Calculated properties

Calculations on TaGaO₄ (I4₁md) with r²SCANh yield a net magnetization of 0.0 Bohr magnetons per atom. Calculations on Mo₂FeCdO₈ (I4̄) with r²SCAN yield a net magnetization of 0.0 Bohr magnetons per atom. With GGA-PBE, we obtain for AgZnPS4 (I-4) a net magnetization of 0.0 Bohr magnetons per atom. With GGA-PBE, we obtain for Ga₃Ni₄Nb (Im3̄m) a net magnetization of 0.0 Bohr magnetons per atom. Calculations on Cu₂Co₃La (P6/mmm) with r²SCAN yield a net magnetization of 0.0 Bohr magnetons per atom. Calculations on AlNaTe₂ (I4/mcm) with r²SCAN+rVV10 yield a net magnetization of 0.0 Bohr magnetons per atom. Calculations on Pa₂C₂Te (P3̄m1) with r²SCAN yield a net magnetization of 0.0 Bohr magnetons per atom. With r²SCAN, we obtain for TiTlCsO₃ (Cmcm) a net magnetization of 0.0 Bohr magnetons per atom.